Computed values

Mo6C2AsP (Amm2); r2SCAN+D3(BJ)-ATM (remark: doubtful: the cell and its end members may not have kept one structure); mixing energy relative to Mo3CAs and Mo3CP in the Cmcm structure 7.747 meV atom⁻¹